DFT results

Task: estimate the HSE result for missing O atom with 2 F atoms added, near the boundary of amorphous HfO$_{2}$ on amorphous InGaZn$_{4}$O$_{7}$ (a-InGaZn$_{4}$O$_{7}$ side of interface 1, d = 1.8 Å) (remark: one site in one model; a lower structure may be missing; not checked against measurements).
Answer: E$_{B}$ (bound if positive) relative to 2 separate interstitial F atoms at 6.1 Å in a-InGaZn$_{4}$O$_{7}$, for E$_{F}$ = E$_{VBM}$(a-InGaZn$_{4}$O$_{7}$) 1.02 eV, binding energy (positive if bound) relative to 2 separate atoms of interstitial F 6.1 Å into the amorphous InGaZn$_{4}$O$_{7}$, Fermi level at mid-gap of amorphous InGaZn$_{4}$O$_{7}$ 1.02 eV and E$_{bind}$ (>0 if bound) with respect to 2 separate F_i at 6.1 Å inside a-InGaZn$_{4}$O$_{7}$, E$_{F}$ at the a-InGaZn$_{4}$O$_{7}$ conduction-band minimum 1.02 eV